First-principles data

## diantimony tritelluride (Sb2Te3) in R-3m, No. 166, two-dimensional (2D) nanosheet, 1L nanosheet
revPBE+D3(BJ) results
ionisation energy: 4.79 eV

## Ge2CrMoTe6, two-dimensional (2D) nanosheet
PBE results
ionisation energy: 5.05 eV

## Ge4Te3Se, two-dimensional (2D) nanosheet
PBE results
ionisation energy: 4.29 eV

## germanium carbide (GeC), neutral C vacancy defect in a sheet, 32-site supercell
PBE results
remark: doubtful
ionisation energy: 4.33 eV